Computed values

crystal	system	method	remark	thermochemical threshold energy at 0 K [eV]
gas-phase ion-pair formation e⁻ + EtCOMe → CH3C(O)CH2⁺ (rearranged) + CH3⁻ + e⁻	parent molecule: 2-butanone	r2SCAN-D4//ωB97X-D3(BJ)	not checked against measurements	10.29
the gas-phase dissociative electron attachment e⁻ + C3F6 → CF3CCF2⁻ + F	parent molecule: hexafluoropropene	ωB97M-V//ωB97X-D3(BJ)	not checked against measurements	2.11